Computed values

r2SCAN+rVV10 predicts that an interstitial tungsten atom inside an isolated WSe2 monolayer (2H polytype) with both in-plane lattice constants expanded by 4% (remark: such values missed their lab check) has a (+1/0) defect level above the top of the valence band of 0.26 eV, a (+1/0) defect level below the bottom of the conduction band of 0.86 eV and an ε(+1/0) − E_vac of -5.15 eV.
r2SCAN molecular dynamics predicts that the O primary knock-on atom (PKA) in SiO2 (α-quartz structure, bonded to 2 Si, 180-atom cell at 0 K, kicked along [0.45 0.55 -1 -0.62], 48° from pointing at a bonded neighbour, on a line that passes 0.6 Å from the O atom 4.5 Å ahead, one trajectory after a recoil of 22.6 eV) has a displacement of the primary knock-on atom from its lattice site at 27.67 fs of 2.90 Å, a displacement of the primary knock-on atom from its lattice site at 42.5 fs of 3.70 Å, a displacement of the primary knock-on atom from its lattice site at 63.74 fs of 4.28 Å, a displacement of the primary knock-on atom from its lattice site at 94.48 fs of 4.98 Å, a displacement of the primary knock-on atom from its lattice site at 140.4 fs of 5.04 Å and a displacement of the primary knock-on atom from its lattice site at 210.45 fs of 4.80 Å.
HSE06-D3(BJ)//r2SCAN+rVV10 predicts that the reaction O-H* + HfI4 → O-HfI3* + HI at a full inhibitor layer of butanethiol (bound by BuSH + OH* → C4H9S* + H2O; 3.3 per nm²), less one molecule per cell, on amorphous HfO2 surface bearing 6.7 OH groups per nm² (1.19 nm² cell) (remark: not checked against measurements; one patch of a glass that a learned potential made; the separated products may be too high) has a reaction energy including product desorption, relative to the separated reactants of -0.76 eV.
PBEsol (partly with r2SCAN force constants) + T-matrix and Boltzmann transport predicts that the point defect Pd_{Al} in alpha-Al2O3 (charge +1, no free-carrier scattering, 1e20 defects/cm³) (remark: the same calculation in r2SCAN missed its lab check on dopants that give free carriers; the defect's scattering is probably a little low) has a mean defect scattering rate of 2 THz phonons of 1.0 ns⁻¹, a mean defect scattering rate of 3 THz phonons of 6.5 ns⁻¹, a mean defect scattering rate of 4 THz phonons of 29 ns⁻¹, a mean defect scattering rate of 6 THz phonons of 160 ns⁻¹, a mean defect scattering rate of 8 THz phonons of 100 ns⁻¹ and a mean defect scattering rate of 12 THz phonons of 99 ns⁻¹.
PBE0-D3(BJ)//ωB97X-D3(BJ) gives the gas-phase electron-impact dissociative ionization CF3COOH + e⁻ → H⁺ + CF3CO2 + 2e⁻ (parent molecule: trifluoroacetic acid) a thermochemical threshold at 0 K of 18.23 eV.
ωB97X-D3(BJ) predicts that gaseous AlCl3(PH3) (name: trichloro(phosphine)aluminium) has a centre-to-ligand Al–Cl distance of 2.103 Å, a distance between the aluminum and phosphorus atoms of 2.451 Å, a chlorine–aluminum–chlorine angle of 117 deg and an angle subtended at Al by Cl and P of 100 deg.
RPBE//rev-vdW-DF2 gives CH3C(O)2CHC(CH3)O* dissociation to CH3C(O)2CHC(CH2)O* + H* at the (110) surface of molybdenum an activation energy (Ea) relative to the adsorbed reactant state of 0.54 eV.
rev-vdW-DF2 gives Al replacing one Rh atom at a depth of 0.5 Å in Si-terminated RhSi(011) (MnP structure) (axes b < a < c) (remark: this method missed its lab check on pure metals) a substitution energy E_sub (Al on the Rh site, elemental solid reference states) of 1.35 eV and an impurity segregation energy, E(this site) − E(same site type 3.3 Å deep) of -0.05 eV.
scalar-relativistic r2SCAN predicts that a free pair of neutral xenon and hafnium atoms (lowest electronic state found, classical scattering by the repulsive part of the potential, Hf striking Xe at rest, by laboratory energy) (remark: not checked against measurements) has a nuclear stopping cross section at 236 eV of 692 eV Å², a nuclear stopping cross section at 708 eV of 1300 eV Å², a nuclear stopping cross section at 2359 eV of 2430 eV Å² and a nuclear stopping cross section at 7078 eV of 4090 eV Å².
r2SCAN gives wurtzite Al0.67Sc0.33N alloyed with In at 12.5% of the cation sites (stress-free, one quasi-random Al26Sc16In6N48 cell, uniform polarization reversal through the layered hexagonal structure) (remark: not checked against measurements) a polarization reversal barrier of 120.8 meV per formula unit, an energy of the switched state relative to the initial state, with the dopant sites unchanged of 6.4 meV per formula unit and a switched charge density along c divided by two (Ps) of 109.6 μC/cm2.
LAK on r2SCAN geometries gives an O atom (bonded to 1 In and 3 Zn; 3.61 Å from the defect) at an O vacancy holding two H (charge +2; as one H on metal and a hydroxyl; the missing O was bonded to 1 In and 3 Zn; nearest metals Zn at 1.9 Å, Zn at 2.2 Å, In at 2.3 Å, Zn at 2.8 Å and Zn at 3.1 Å) in indium zinc oxide (amorphous, 1 In per 5 Zn) (remark: such values missed their lab check; a learned potential made the glass; the sign means little, as η is near 1) a C_Q (e²qQ/h) of ¹⁷O of -1.10 MHz.
harmonic transition-state theory on r2SCAN+rVV10//rev-vdW-DF2 gives the reaction CH3OH* → CH2OH* + H* on Mo/N-terminated β-Mo2N(001) (remark: the same calculation in rev-vdW-DF2 missed its lab check on barriers; the program warned about an electronic state) a common logarithm of the rate constant of the back reaction in s⁻¹ per site, at 300 °C and unit coverages of 3.3.
r2SCAN+rVV10//rev-vdW-DF2 gives the reaction Al(C2H5)(Cp)* → Al(C2H5)* + (Cp)* on Al-terminated Al3Ti(110) (remark: this method puts whole depositions too far uphill) a surface reaction energy ΔE, each adsorbate in its own cell of -0.04 eV.
r2SCAN with HSE06 band edges gives the point defect Ru_{Al} in ordered Sc0.125Al0.875N (Cm) (an ordered alloy, on the 2a site with 4 N neighbours at a mean 1.91 Å) (remark: the carriers may be the host's own; a charge may not be stable) a highest stable charge q of 3 e.
ωB97M-V//ωB97X-D3(BJ) gives the dissociation of HN3 into NNN and H in the gas phase (parent molecule: hydrazoic acid) (remark: not checked against measurements) a 0 K bond dissociation energy of 3.78 eV.
HSE06 gives Se on Si's site next to Se on Si's site in diamond cubic Si (Fd-3m) (net spin 1 μB at charge +1 and 0 μB at charge 0) (remark: depends on the cell's size; from an extrapolated curve; such barriers missed their lab check, and real ones can be far lower) an electron capture barrier Eb (classical, CCD, initial charge state q = +1) of 0.38 eV.